DFT results

rSCAN predicts that SrNbO2S (P4/mmm) has a theoretical VBM–CBM gap of 0.00 eV. HSE06@PBE gives Li4C2PN3 (Amm2) (+2.4% uniaxial strain along [001], other dimensions held) a theoretical VBM–CBM gap of 3.10 eV. PBE0@PBE predicts that cadmium magnesium zinc oxide (Cd<sub>3</sub>MgZn<sub>2</sub>O<sub>6</sub>) (No. 157) (+0.5% uniaxial strain along [11-20]) has a theoretical VBM–CBM gap of 2.47 eV. r²SCAN gives YSc5N6 (Pmmm) (+1.6% biaxial strain in the (001) plane) a theoretical VBM–CBM gap of 0.32 eV. r²SCAN predicts that CSi<sub>5</sub> (No. 187) (+1% biaxial strain in the (0001) plane) has a theoretical VBM–CBM gap of 0.00 eV. GGA-PBE predicts that Ir<sub>2</sub>B<sub>3</sub>C (No. 31) has a theoretical VBM–CBM gap of 0.00 eV. GW (G0W0 from PBE) predicts that 3C-silicon carbide (No. 216) (+1% uniaxial strain along [110]) has a theoretical VBM–CBM gap of 2.13 eV. In the lab, unstrained SiC (3C, F-43m) shows a band gap of 2.2 eV (298 K). GGA-PBE predicts that intermetallic NbMoCo<sub>2</sub> (No. 65) has a theoretical VBM–CBM gap of 0.00 eV. LAK gives intermetallic FeNi<sub>2</sub> (No. 69) a theoretical VBM–CBM gap of 0.00 eV. rSCAN predicts that cesium barium tin iodide (Cs<sub>2</sub>BaSnI<sub>6</sub>) (No. 83) (+1% biaxial strain in the (001) plane) has a theoretical VBM–CBM gap of 1.78 eV. r²SCAN predicts that SnPbSTe (No. 160) has a theoretical VBM–CBM gap of 0.39 eV. DFT-LDA gives V<sub>3</sub>Sb<sub>2</sub>Se<sub>3</sub> (No. 189) (+2.4% uniaxial strain along [0001]) a theoretical VBM–CBM gap of 0.00 eV.